Formula  Symmetry  System  Theory  Remark  Result
tetragonal IrCoGa2  No. 123  -  PBEsol+DMFT  -  calculated band gap 0.00 eV
Na2ThF6  P-31m  neutral Na interstitial, 27-atom cell, from the pure elements  r2SCAN meta-GGA  -  E_form 1.39 eV
Rb2MnCu2Te4  -  slab cut parallel to the (110) plane, ~8 Å thick, indexed on the ordered crystal's axes  SOGGA  -  net magnetization 0.33 μB/atom
hexagonal La2PtSe  No. 194  (11-20) facet, 6.2 Å thick layer  DFT (PBEsol)  -  ionization potential (IP) 2.90 eV
Nb3Pd2Al3  P-62m  -  HSE06 hybrid DFT  -  volume 16.7 Å³/atom
cubic Ca6SnO8  No. 225  Bi_{Sn}, 1-in-4 replacement  DFT (PBEsol)  -  total spin magnetic moment of the cell 0.998 μ_B; largest on-site spin moment 0.172 μ_B
La2ZnO2  I4/mmm  -  r2SCAN+D3(BJ)-ATM  -  D(E) averaged from about 0.4 eV below to about 0.4 eV above EF 0.499 states/eV per atom
rhombohedral HgMnF6  No. 148  H_{i} (q = 0), 32-atom simulation cell, with respect to the elemental phases  MS-PBEl  doubtful: it includes the strain energy of another functional's geometry  E_form -0.07 eV
orthorhombic Ta12RhAuSb2  No. 25  -  HSE06 hybrid DFT  -  ΔEf -0.21 eV/atom
tetragonal W2RuPt  No. 139  -  DFT-LDA  doubtful: it includes the strain energy of another functional's geometry  ΔEf -0.18 eV/atom
cubic MgFe2  No. 227  Pb_{Mg}, 1-in-8 replacement  MS-PBEl  doubtful: it includes the strain energy of another functional's geometry  substitution energy E_sub 0.11 eV
trigonal SrLa2  No. 164  (10-11) facet, 12.4 Å thick layer  SevenNet-0 (machine-learned potential)  -  γ_surf 0.21 J m-2
hexagonal Y6RuSb2  No. 189  -  r2SCAN meta-GGA  -  calculated band gap 0.00 eV
LiLaTe2  R-3m  -  HSE06 hybrid DFT  -  calculated band gap 1.47 eV
tetragonal NbMo4  No. 87  Hf_{Nb}, 1-in-5 replacement  PET-OMAD-S (machine-learned potential)  -  substitution energy E_sub 0.01 eV
L12 CrPt3  -  Au_{Pt}, 1-in-24 replacement  r2SCAN meta-GGA  -  D(E) averaged from about 0.4 eV below to about 0.4 eV above EF 1.087 states/eV per atom; spin polarisation in the vicinity of the Fermi level 49.95 %; total spin magnetic moment of the cell 23.7 μ_B; largest on-site spin moment 3.200 μ_B